Computed values

Within HSE06, AlMo2 in No. 164 is found to have a density of states within about 0.4 eV of the Fermi energy of 0.373 states/eV per atom and a max. Γ phonon freq. (computed cell) of 369.5 cm⁻¹.
Within BEEF-vdW, Mo2SSe3 in C2/m is found to have a density of states within about 0.4 eV of the Fermi energy of 0.524 states/eV per atom.
AuBaGe3 in No. 107 was studied in PBEsol, where its density of states within about 0.4 eV of the Fermi energy equals 0.264 states/eV per atom, its Voigt–Reuss–Hill shear modulus equals 36.44 GPa, its Hill Young's modulus EH equals 93.72 GPa, its second-order elastic constant C11 equals 110.0 GPa, its second-order elastic constant C12 equals 62.61 GPa and its second-order elastic constant C13 equals 49.73 GPa.
Within HSE12s, PbZr2Y2Sb in No. 74 is found to have a density of states within about 0.4 eV of the Fermi energy of 0.628 states/eV per atom.
Within rVV10, ordered HgSi0.75Ge0.25Te in No. 156 is found to have a density of states within about 0.4 eV of the Fermi energy of 0.224 states/eV per atom, a Voigt–Reuss–Hill shear modulus of 8.53 GPa, a Hill Young's modulus EH of 21.26 GPa, a second-order elastic constant C11 of 31.06 GPa, a second-order elastic constant C12 of -4.60 GPa and a second-order elastic constant C13 of 15.92 GPa.
Al8Ta3Y in No. 160 (keeping the YZr3Al8 lattice) was studied in PBEsol, where its density of states within about 0.4 eV of the Fermi energy equals 0.512 states/eV per atom.
In3Co3Ir3HfLu2 in No. 44 was studied in HSE06 (remark: not the ground state), where its density of states within about 0.4 eV of the Fermi energy equals 0.442 states/eV per atom, its spin polarization ratio near the Fermi energy equals -8.75 %, its maximum local spin moment equals 1.699 μB and its energy relative to the composition-weighted average of LuIrCoIn and HfIrCoIn in their F-43m forms equals -135.5 meV atom⁻¹.
HgZrSc4 in No. 123 was studied in r2SCAN, where its density of states within about 0.4 eV of the Fermi energy equals 1.324 states/eV per atom and its max. Γ phonon freq. (computed cell) equals 219.4 cm⁻¹.
Within HISS, Bi2LaSb in No. 12 is found to have a density of states within about 0.4 eV of the Fermi energy of 0.452 states/eV per atom.
Within PBEsol, La3LuCo4Si4 in I4mm (remark: doubtful: it relaxed to a cell whose proportions differ from the given one's by over 8%) is found to have a density of states within about 0.4 eV of the Fermi energy of 0.770 states/eV per atom, a Voigt–Reuss–Hill shear modulus of 36.37 GPa, a Hill Young's modulus EH of 92.71 GPa, a max. Γ phonon freq. (computed cell) of 375.3 cm⁻¹, an energy relative to the composition-weighted average of LaCoSi and LuCoSi in their P4/nmm forms of 16.63 meV atom⁻¹ and a ν_VRH of 0.275.
Within HSEsol, ZrRu2Ge in No. 123 is found to have a density of states within about 0.4 eV of the Fermi energy of 0.124 states/eV per atom and a max. Γ phonon freq. (computed cell) of 295.0 cm⁻¹.
Within PBEsol, TiScSi in No. 129 is found to have a density of states within about 0.4 eV of the Fermi energy of 0.921 states/eV per atom.